DFT results

We ran binary-encounter-Bethe (BEB) theory on Hartree-Fock orbitals with an ωB97M-V threshold on gaseous WF5(NEt2) (name: (diethylamido)pentafluorotungsten) (remark: not checked against measurements; Hartree-Fock's electronic state may differ from DFT's) and found that its peak electron-impact total ionization cross section (TICS) is 18.9 Å² and its electron energy E_max at peak ionization cross section is 100 eV.
When gaseous MoCpF (name: (cyclopentadienyl)fluoromolybdenum) is calculated with binary-encounter-Bethe (BEB) theory on Hartree-Fock orbitals with an ωB97M-V threshold (remark: not checked against measurements; Hartree-Fock's electronic state may differ from DFT's), the peak electron-impact total ionization cross section (TICS) is 16.3 Å² and the electron energy E_max at peak ionization cross section is 78 eV.
We ran binary-encounter-Bethe (BEB) theory on Hartree-Fock orbitals with an ωB97M-V threshold on gaseous Si(OMe)2 (name: dimethoxosilicon) (remark: not checked against measurements) and found that its peak electron-impact total ionization cross section (TICS) is 11.3 Å² and its electron energy E_max at peak ionization cross section is 80 eV.
When gaseous AlF3(thf) (name: trifluoro(tetrahydrofuran)aluminium) is calculated with binary-encounter-Bethe (BEB) theory on Hartree-Fock orbitals with an ωB97M-V threshold (remark: not checked against measurements), the peak electron-impact total ionization cross section (TICS) is 14.8 Å² and the electron energy E_max at peak ionization cross section is 96 eV.
When gaseous Ir(EtCp)(C2H4)2 (name: (ethylcyclopentadienyl)bis(ethylene)iridium) is calculated with binary-encounter-Bethe (BEB) theory on Hartree-Fock orbitals with an ωB97M-V threshold (remark: not checked against measurements; Hartree-Fock's electronic state may differ from DFT's), the peak electron-impact total ionization cross section (TICS) is 32.5 Å² and the electron energy E_max at peak ionization cross section is 74 eV.
When gaseous Cu(NH2)(acac) (name: (acetylacetonato)(amido)copper) is calculated with binary-encounter-Bethe (BEB) theory on Hartree-Fock orbitals with an ωB97M-V threshold (remark: not checked against measurements; its ionization threshold is unsure; Hartree-Fock's electronic state may differ from DFT's), the peak electron-impact total ionization cross section (TICS) is 18.6 Å² and the electron energy E_max at peak ionization cross section is 87 eV.
We ran binary-encounter-Bethe (BEB) theory on Hartree-Fock orbitals with an ωB97M-V threshold on gaseous Se(OMe)2 (name: dimethoxoselenium) (remark: not checked against measurements) and found that its peak electron-impact total ionization cross section (TICS) is 12.1 Å² and its electron energy E_max at peak ionization cross section is 80 eV.
We ran binary-encounter-Bethe (BEB) theory on Hartree-Fock orbitals with an ωB97M-V threshold on gaseous AlHMe2 (name: hydridodimethylaluminium (DMAH)) (remark: not checked against measurements) and found that its peak electron-impact total ionization cross section (TICS) is 9.65 Å² and its electron energy E_max at peak ionization cross section is 66 eV.
When gaseous VMe2 (name: dimethylvanadium) is calculated with binary-encounter-Bethe (BEB) theory on Hartree-Fock orbitals with an ωB97M-V threshold (remark: not checked against measurements; Hartree-Fock's electronic state may differ from DFT's), the peak electron-impact total ionization cross section (TICS) is 10.6 Å² and the electron energy E_max at peak ionization cross section is 71 eV.
When gaseous InMe2(NCO) (name: (isocyanato)dimethylindium) is calculated with binary-encounter-Bethe (BEB) theory on Hartree-Fock orbitals with an ωB97M-V threshold (remark: not checked against measurements), the peak electron-impact total ionization cross section (TICS) is 13.7 Å² and the electron energy E_max at peak ionization cross section is 83 eV.
We ran binary-encounter-Bethe (BEB) theory on Hartree-Fock orbitals with an ωB97M-V threshold on gaseous GeH3(NEtMe) (name: (ethylmethylamino)germane) (remark: not checked against measurements) and found that its peak electron-impact total ionization cross section (TICS) is 14.8 Å² and its electron energy E_max at peak ionization cross section is 72 eV.
When gaseous Sc(MeCp)2 (name: bis(methylcyclopentadienyl)scandium) is calculated with binary-encounter-Bethe (BEB) theory on Hartree-Fock orbitals with an ωB97M-V threshold (remark: not checked against measurements; Hartree-Fock's electronic state may differ from DFT's), the peak electron-impact total ionization cross section (TICS) is 31.3 Å² and the electron energy E_max at peak ionization cross section is 72 eV.
When gaseous Cl2 (name: chlorine) is calculated with binary-encounter-Bethe (BEB) theory on Hartree-Fock orbitals with an ωB97M-V threshold, the peak electron-impact total ionization cross section (TICS) is 6.35 Å².
We ran binary-encounter-Bethe (BEB) theory on Hartree-Fock orbitals with an ωB97M-V threshold on gaseous V(OH) (name: hydroxovanadium) (remark: not checked against measurements; Hartree-Fock's electronic state may differ from DFT's) and found that its peak electron-impact total ionization cross section (TICS) is 5.91 Å² and its electron energy E_max at peak ionization cross section is 74 eV.
When gaseous WS3 (name: tungsten trisulfide) is calculated with binary-encounter-Bethe (BEB) theory on Hartree-Fock orbitals with an ωB97M-V threshold (remark: not checked against measurements; Hartree-Fock's electronic state may differ from DFT's), the peak electron-impact total ionization cross section (TICS) is 15.6 Å² and the electron energy E_max at peak ionization cross section is 61 eV.
When gaseous AgH (name: silver monohydride) is calculated with binary-encounter-Bethe (BEB) theory on Hartree-Fock orbitals with an ωB97M-V threshold (remark: not checked against measurements; Hartree-Fock's electronic state may differ from DFT's), the peak electron-impact total ionization cross section (TICS) is 5.57 Å² and the electron energy E_max at peak ionization cross section is 79 eV.
When gaseous MgH(tBu) (name: (tert-butyl)hydridomagnesium) is calculated with binary-encounter-Bethe (BEB) theory on Hartree-Fock orbitals with an ωB97M-V threshold (remark: not checked against measurements), the peak electron-impact total ionization cross section (TICS) is 14.7 Å² and the electron energy E_max at peak ionization cross section is 66 eV.
We ran binary-encounter-Bethe (BEB) theory on Hartree-Fock orbitals with an ωB97M-V threshold on gaseous HNSi (name: iminosilylene) and found that its peak electron-impact total ionization cross section (TICS) is 5.96 Å².
We ran binary-encounter-Bethe (BEB) theory on Hartree-Fock orbitals with an ωB97M-V threshold on gaseous Sn(OAc)2 (name: bis(acetato)tin) (remark: not checked against measurements) and found that its peak electron-impact total ionization cross section (TICS) is 16.7 Å² and its electron energy E_max at peak ionization cross section is 86 eV.
We ran binary-encounter-Bethe (BEB) theory on Hartree-Fock orbitals with an ωB97M-V threshold on gaseous Ir(OMe)2 (name: dimethoxoiridium) (remark: not checked against measurements; Hartree-Fock's electronic state may differ from DFT's; a ground state's spin is unsure) and found that its peak electron-impact total ionization cross section (TICS) is 13.9 Å² and its electron energy E_max at peak ionization cross section is 83 eV.
When gaseous Hf(MeCp)2Me (name: methylbis(methylcyclopentadienyl)hafnium) is calculated with binary-encounter-Bethe (BEB) theory on Hartree-Fock orbitals with an ωB97M-V threshold (remark: not checked against measurements; Hartree-Fock's electronic state may differ from DFT's), the peak electron-impact total ionization cross section (TICS) is 35.0 Å² and the electron energy E_max at peak ionization cross section is 71 eV.
We ran binary-encounter-Bethe (BEB) theory on Hartree-Fock orbitals with an ωB97M-V threshold on gaseous GaMe(NiPr2) (name: (diisopropylamido)(methyl)gallium) (remark: not checked against measurements) and found that its peak electron-impact total ionization cross section (TICS) is 24.0 Å² and its electron energy E_max at peak ionization cross section is 75 eV.
When gaseous AlMe(iPr) (name: isopropyl(methyl)aluminium) is calculated with binary-encounter-Bethe (BEB) theory on Hartree-Fock orbitals with an ωB97M-V threshold (remark: not checked against measurements), the peak electron-impact total ionization cross section (TICS) is 15.0 Å² and the electron energy E_max at peak ionization cross section is 66 eV.
We ran binary-encounter-Bethe (BEB) theory on Hartree-Fock orbitals with an ωB97M-V threshold on gaseous VO(OMe) (name: methoxooxovanadium) (remark: not checked against measurements; its ionization threshold is unsure; Hartree-Fock's electronic state may differ from DFT's) and found that its peak electron-impact total ionization cross section (TICS) is 9.57 Å² and its electron energy E_max at peak ionization cross section is 87 eV.